DFT results

- Rh2AlInO8 in P-1: DFT (r2SCAN) E_form -1.46 eV atom⁻¹
- Pb2Pt2Zn in P-3m1, trigonal: rev-vdW-DF2 E_form -0.21 eV atom⁻¹
- GeLaNi4 in Cmmm, orthorhombic: SOGGA (remark: doubtful: it includes the strain energy of another functional's geometry) E_form -0.49 eV atom⁻¹
- MnOs4V5 in P4/mmm, tetragonal: hybrid DFT (HSE06) (remark: doubtful: it includes the strain energy of another functional's geometry) E_form -0.20 eV atom⁻¹
- C34H24S2 in C2/c, monoclinic: r2SCAN+D4 E_form -0.01 eV atom⁻¹
- Al2Au2CaSr in P-3m1, trigonal: DFT-PBEsol E_form -0.61 eV atom⁻¹
- TiPd5Si in P4/mmm: hybrid DFT (HSE06) E_form -0.83 eV atom⁻¹
- Ba2IKO6 in R-3, rhombohedral: WC E_form -1.85 eV atom⁻¹
- Ca2HgPt2 in Immm, orthorhombic: r2SCAN+SOC E_form -0.87 eV atom⁻¹
- ScTiFe2 in P4/mmm: DFT-PBEsol E_form -0.28 eV atom⁻¹
- ReS2Se2Sn in C2/m, monoclinic: rVV10 (remark: doubtful: it relaxed to a cell whose proportions differ from the given one's by over 8%) E_form -0.26 eV atom⁻¹
- Mg5PrLu2 in I4/mmm: DFT-PBEsol (remark: doubtful: the run may have ended in a false, metastable or unconverged electronic or spin state) E_form 0.00 eV atom⁻¹
- Au4SnSr in F-43m, cubic: DFT-PBEsol E_form -0.42 eV atom⁻¹
- Ni6CuAgAl4 in I4/mmm: PET-OMat-S (machine-learned potential) E_form -0.40 eV atom⁻¹
- LiMgLa2Ru2Si4 in C222: DFT (r2SCAN) E_form -0.58 eV atom⁻¹
- BaO6SnTi2 in P4/mmm, tetragonal: rMS-RPBEl (remark: doubtful: it includes the strain energy of another functional's geometry) E_form -2.50 eV atom⁻¹
- Na3Cl2Br in P-3m1: PBEsol+D3 E_form -2.03 eV atom⁻¹
- AlSn2TaO6 in Fm-3m: SevenNet-0 (machine-learned potential) E_form -2.14 eV atom⁻¹
- BaCa2Zn2CdIn in R3m: DFT (r2SCAN) E_form -0.33 eV atom⁻¹
- MgZnPb2P4O16 in C2/m: SevenNet-0 (machine-learned potential) E_form -1.91 eV atom⁻¹
- As3In7P3Sb in Imm2, orthorhombic: PET-OMAD-S (machine-learned potential) E_form -0.17 eV atom⁻¹
- Co3NiGe4 in C2/m: r2SCAN+rVV10 E_form -0.12 eV atom⁻¹
- B3Fe2 in Cmcm, orthorhombic: RPA@PBEsol (remark: doubtful: it includes the strain energy of another functional's geometry) E_form -0.12 eV atom⁻¹
- Hg2PbS2Se in Cmc2_1, orthorhombic: revTPSS (remark: doubtful: it includes the strain energy of another functional's geometry) E_form -0.17 eV atom⁻¹
- CuMnTi4 in P4/mmm, tetragonal: optB86b-vdW (remark: doubtful: it includes the strain energy of another functional's geometry) E_form -0.14 eV atom⁻¹
- UB2C in R-3m: hybrid DFT (HSE06) (remark: doubtful) E_form -0.61 eV atom⁻¹
- CuNiSn in P-62m, hexagonal: DFT (r2SCAN) E_form 0.10 eV atom⁻¹
- HfO4V in P-42_1m, tetragonal: TPSS (remark: doubtful: it includes the strain energy of another functional's geometry) E_form -2.90 eV atom⁻¹
- NiY2Zn in P4/mmm, tetragonal: AM05 E_form -0.35 eV atom⁻¹
- LuScGe2O7 in C2: DFT (r2SCAN) E_form -2.82 eV atom⁻¹
- C4TaTi2V3 in P-3m1, trigonal: DFT (r2SCAN) E_form -0.62 eV atom⁻¹
- Mn2Pb3Se3Te2 in R-3m, rhombohedral: PET-OMat-S (machine-learned potential) E_form -0.35 eV atom⁻¹